Relaxed structures from a DFT study of Cl on O's site next to Y on Al's site in Al2O3 (R-3c)

They can include metastable forms, forms that only their symmetry keeps from distorting, and reference structures, such as a clean host or a free molecule. Many lattices were held, and may come from another functional. Learned potentials proposed many of the starting structures, and made any amorphous part.

A supercell with the defect (75 Al, 1 Cl, 113 O and 1 Y atoms, net moment 1 μB), relaxed in HSE06:
190
Lattice="4.7596 10.9917 -4.3321 7.1393 -9.6178 -4.3321 -11.8989 -1.374 -4.3321" pbc="T T T"
Al -0.017 0.016 -11.08
Al 0.002 -2.732 -10.597
Al 2.374 1.387 -10.599
Al -2.377 1.385 -10.527
O -3.105 -2.832 -9.761
O 1.652 -2.847 -9.764
O 4.025 -1.264 -9.775
O -0.732 -1.247 -9.753
O 1.45 0.012 -9.762
O 6.195 -0.001 -9.76
O 4.018 1.257 -9.753
O -3.087 -5.328 -9.721
O -0.912 -4.092 -9.74
O -3.32 0.014 -9.729
O -0.727 1.27 -9.735
O -3.114 2.862 -9.727
O 1.647 2.868 -9.74
O -0.923 4.129 -9.739
O -3.11 5.378 -9.747
O -3.204 -8.132 -9.624
Al 0.006 -5.478 -8.91
Al -4.756 -5.449 -8.905
Al -2.384 -1.365 -8.915
Al 2.379 -1.362 -8.936
Al 7.134 -1.35 -8.916
Al -4.762 2.734 -8.902
Al 4.736 2.735 -8.91
Al 0.001 2.76 -8.902
Al -2.376 6.864 -8.908
Al -4.711 -8.099 -8.355
Al -2.375 -4.105 -8.429
Al 2.357 -4.101 -8.434
Al -4.765 0.003 -8.416
Al 0 0.001 -8.434
Al 4.758 -0.005 -8.445
Al 9.507 -0.015 -8.425
Al -2.386 4.126 -8.419
Al 2.374 4.129 -8.419
Al -4.761 8.24 -8.44
O -3.844 -9.584 -7.57
O 0.721 -6.754 -7.58
O -6.212 -5.476 -7.557
O -1.456 -5.488 -7.58
O 3.213 -5.437 -7.564
O -4.026 -4.208 -7.583
O 0.708 -4.227 -7.6
O 5.491 -4.238 -7.582
O -6.388 -2.647 -7.599
O -1.658 -2.623 -7.593
O 3.117 -2.63 -7.605
O 7.876 -2.568 -7.6
O -3.838 -1.365 -7.583
O 0.921 -1.385 -7.62
O 5.676 -1.37 -7.596
O 10.449 -1.363 -7.592
O -6.413 -0.115 -7.585
O -1.648 -0.096 -7.575
O 3.117 -0.121 -7.627
O 7.85 -0.083 -7.587
O -4.039 1.482 -7.593
O 0.723 1.493 -7.58
O 5.464 1.482 -7.582
O -6.209 2.737 -7.585
O 3.276 2.741 -7.57
O -1.457 2.753 -7.58
O -4.039 4.016 -7.59
O 0.728 4.011 -7.577
O 5.445 4.004 -7.575
O -6.385 5.635 -7.595
O -1.65 5.611 -7.585
O 3.107 5.609 -7.59
O -3.833 6.875 -7.592
O 0.913 6.881 -7.601
O -1.656 8.134 -7.593
O -6.423 8.155 -7.601
O -4.047 9.732 -7.602
O -6.437 -8.358 -7.546
O -1.63 -8.353 -7.546
O -4.011 -6.69 -7.527
O 10.169 1.47 -7.525
O 7.95 2.784 -7.517
Al 4.769 -2.755 -6.754
Al -0.002 -2.749 -6.773
Al 9.533 -2.735 -6.752
Al 2.376 1.337 -6.781
Al -2.404 9.61 -6.757
Al -7.142 -6.86 -6.734
Al -2.359 -6.857 -6.722
Al 2.368 -6.858 -6.75
Al -4.755 -2.743 -6.746
Al -7.149 1.37 -6.738
Al -2.398 1.392 -6.749
Al 7.098 1.366 -6.713
Al -4.751 5.503 -6.745
Al 0.008 5.509 -6.747
Al 4.742 5.491 -6.733
Al 2.336 -9.622 -6.277
Al -0.009 -5.497 -6.27
Al -7.129 -1.373 -6.27
Al -2.389 -1.375 -6.275
Al 2.401 -1.417 -6.308
Al 7.151 -1.366 -6.278
Al 4.744 2.747 -6.261
Al -4.781 2.752 -6.268
Al -0.001 2.77 -6.264
Al 7.138 6.844 -6.263
Al -2.38 6.87 -6.268
Al 2.388 6.881 -6.279
Al -4.759 -5.478 -6.245
Al 4.744 -5.505 -6.238
Al -9.472 2.818 -6.218
O 1.463 -2.785 -5.463
O -10.213 -1.533 -5.451
O -0.723 -1.516 -5.461
O 1.682 0.068 -5.537
O -3.14 2.629 -5.465
O 1.47 5.528 -5.474
O 3.838 9.553 -5.458
O 3.962 -9.753 -5.398
Cl 6.352 -8.302 -5.382
O 1.621 -8.135 -5.414
O -0.929 -6.867 -5.407
O 3.766 -6.863 -5.379
O -3.11 -5.6 -5.403
O 1.618 -5.602 -5.405
O -5.486 -4.002 -5.413
O -0.744 -4.021 -5.43
O 4.033 -4.011 -5.419
O -8.036 -2.764 -5.435
O -3.305 -2.74 -5.426
O 6.224 -2.733 -5.429
O -5.491 -1.486 -5.428
O 4.04 -1.501 -5.436
O -7.872 0.108 -5.425
O -3.118 0.109 -5.423
O 6.413 0.108 -5.422
O -5.69 1.369 -5.421
O -0.911 1.396 -5.384
O 3.842 1.355 -5.431
O -7.836 2.649 -5.41
O 6.383 2.628 -5.404
O -5.497 4.246 -5.433
O -0.739 4.247 -5.416
O 4.035 4.232 -5.416
O -3.309 5.503 -5.427
O 6.22 5.481 -5.415
O -0.731 6.776 -5.423
O 4.044 6.755 -5.434
O 6.431 8.331 -5.415
O 1.646 8.361 -5.43
O 6.371 -5.557 -5.33
O 1.611 2.645 -5.331
Al 0.032 -0.056 -4.713
Al -2.398 -4.119 -4.581
Al 2.39 -4.123 -4.588
Al -9.525 0.015 -4.586
Al -4.785 -0.007 -4.583
Al 4.785 -0.034 -4.585
Al -2.43 4.118 -4.575
Al 2.418 4.199 -4.566
Al 4.768 8.224 -4.575
Al 4.457 -8.271 -4.428
Al 2.467 1.312 -4.152
Al 2.291 -6.82 -4.089
Al -0.005 -2.842 -4.132
Al 4.776 -2.761 -4.106
Al -4.77 -2.748 -4.103
Al -2.442 1.333 -4.11
Al -7.147 1.382 -4.089
Al 4.814 5.512 -4.088
Al -0.002 5.559 -4.112
O 0.898 0.858 -3.397
O 0.929 -4.171 -3.263
O -1.659 -2.875 -3.275
O 3.138 -2.898 -3.265
O 0.804 -1.483 -3.291
O -4.047 -1.267 -3.261
O -1.441 -0.074 -3.307
O -6.241 -0.012 -3.261
O 3.359 -0.048 -3.281
O -4.078 1.236 -3.252
O -1.975 2.867 -3.288
O 1.154 4.493 -3.262
O 3.101 -5.391 -3.243
O 3.084 2.846 -3.24
O 3.247 5.446 -3.221
Y 0.127 2.722 -2.823
Al -2.404 -1.391 -2.426
Al 2.467 -1.435 -2.43
Al 0.142 -0.314 -2.121
